Simulation summary

O-covered Ir(111) (0.25 ML, fcc sites, 2×2), surface Ir atom (bonded to 9 Ir, and to Cl of the adsorbate; 1.2 Å below the adsorbate-free surface's top heavy atom; one of 3 alike) beside reacted SiMeCl3 (split into CH3Cl2Si (on Ir and O) and Cl (on Ir)), areal coverage of 0.98 per square nanometer | PBEsol ΔSCF on r²SCAN+rVV10 geometries (remark: its lab check passed, but had no case like this; other products may be lower) | core-level Ir 4f7/2 binding energy (from the Fermi level, calibrated to one measured line): 60.45 eV | core-level Ir 4f7/2 binding-energy shift (relative to the substrate's own line): -0.36 eV